F2 adsorbed on bare cubic TaN(100), distorted, coverage 0.65 per nm², reacted: split into 2 × F (on Ta), 1 F-F bond opened by r2SCAN+rVV10 (remark: the thin slab distorts; the surface is metastable, as it has a lower form) => shortest bond from adsorbate F to surface Ta 1.90 Å